First-principles data

amorphous HfO2 and amorphous SiO2 between TiN(001) electrodes with 1.7 more O per nm², interstitial H (2.3 Å into the amorphous SiO2 from the electrode's outer plane; nearest its centre are H at 0.0 Å, O at 1.0 Å and O at 1.9 Å) in a stack
functional: PBEsol on r²SCAN geometries
remark: atoms' shifts narrowly missed their lab check; one small model of the interface
defect-induced initial-state ΔE$_B$(O 1s) for one atom at a distance of 1.0 Å from the defect center: 1.34 eV
defect-induced initial-state ΔE$_B$(O 1s) for one atom at a distance of 1.9 Å from the defect center: 0.12 eV
defect-induced initial-state ΔE$_B$(Si 2p) for one atom at a distance of 2.3 Å from the defect center: 0.63 eV
defect-induced initial-state ΔE$_B$(O 1s) for one atom at a distance of 2.5 Å from the defect center: 0.30 eV
defect-induced initial-state ΔE$_B$(Ti 2p) for one atom at a distance of 2.5 Å from the defect center: -0.39 eV
defect-induced initial-state ΔE$_B$(N 1s) for one atom at a distance of 2.7 Å from the defect center: 0.03 eV

SiO$_2$/Si(001), Si dangling bond (backed by three O) (charge 0; spin moment 1 μB; 3.1 Å into the amorphous SiO2 from the interface; nearest its centre are Si at 0.0 Å, O at 1.6 Å and O at 1.6 Å) in a stack
functional: PBEsol on HSE06 geometries
remark: atoms' shifts narrowly missed their lab check; one small model of the interface
defect-induced initial-state ΔE$_B$(O 1s) for one atom at a distance of 3.5 Å from the defect center: 0.01 eV
defect-induced initial-state ΔE$_B$(O 1s) for one atom at a distance of 3.7 Å from the defect center: 0.01 eV
defect-induced initial-state O 1s binding-energy shift averaged over 2 atoms 3.8 Å from the defect center: 0.01 eV
defect-induced initial-state O 1s binding-energy shift averaged over 3 atoms 3.9 Å from the defect center: 0.00 eV
defect-induced initial-state ΔE$_B$(O 1s) for one atom at a distance of 4.0 Å from the defect center: -0.01 eV